First-principles data

| Compound | System | Functional | Remark | Shortest Mo–Se bond length, q = +3 [Å] | Shortest Mo–Se bond length, q = +2 [Å] | Shortest Mo–Se bond length, q = +1 [Å] | Shortest Mo–Se bond length, q = 0 [Å] | Shortest Mo–Se bond length, q = -1 [Å] |
|---|---|---|---|---|---|---|---|---|
| 2H-WSe₂ | point defect Moᵢ | r2SCAN+rVV10 | this charge state isn't settled | 2.56 | 2.58 | 2.56 | 2.39 | 2.37 |